According to r²SCAN, a monoclinic Ag2Au6Zn3(100) slab (space group #12) (thickness t = 4.6 Å) has a surface energy of 0.98 J/m2.